With ωB97M(2)//PBE0-D3(BJ), we obtain for the gas-phase reaction ZnCl(OH) → Zn(OH) + Cl a bond strength as the dissociation enthalpy at T = 298 K of 435.8 kJ/mol.

With PBE0-D3(BJ), we obtain for the gas-phase reaction SiH3(NHtBu) → SiH3 + NHtBu (remark: not checked against measurements) a bond strength as the dissociation enthalpy at T = 298 K of 384.0 kJ/mol and a ΔS_rxn at 298 K and 1 bar of 170 J/(mol K).

With PBE0-D3(BJ), we obtain for the gas-phase reaction MoCl5(NH2Me) → MoCl5 + MeNH2 (remark: this method missed its lab check) a bond strength as the dissociation enthalpy at T = 298 K of 116.7 kJ/mol and a ΔS_rxn at 298 K and 1 bar of 163 J/(mol K).

With CCSD(T)//PBE0-D3(BJ), we obtain for the gas-phase reaction InH2(iBu) → InH2 + iBu (remark: not checked against measurements) a bond strength as the dissociation enthalpy at T = 298 K of 258.4 kJ/mol.

With PBE0-D3(BJ), we obtain for the gas-phase reaction CoCl2(thf) → CoCl2 + THF (thf: tetrahydrofuran) (remark: this method missed its lab check) a bond strength as the dissociation enthalpy at T = 298 K of 88.2 kJ/mol and a ΔS_rxn at 298 K and 1 bar of 139 J/(mol K).

With CCSD(T)//PBE0-D3(BJ), we obtain for the gas-phase reaction Sn(nPr)Cl3 → SnCl3 + nPr a bond strength as the dissociation enthalpy at T = 298 K of 284.5 kJ/mol.

With r²SCAN-D4//PBE0-D3(BJ), we obtain for the gas-phase reaction SiMe3(NHtBu) → SiMe3 + NHtBu (remark: not checked against measurements) a bond strength as the dissociation enthalpy at T = 298 K of 391.5 kJ/mol.

With PBE0-D3(BJ), we obtain for the gas-phase reaction GeCl3(SH) → GeCl3 + SH (remark: not checked against measurements) a bond strength as the dissociation enthalpy at T = 298 K of 299.3 kJ/mol and a ΔS_rxn at 298 K and 1 bar of 148 J/(mol K).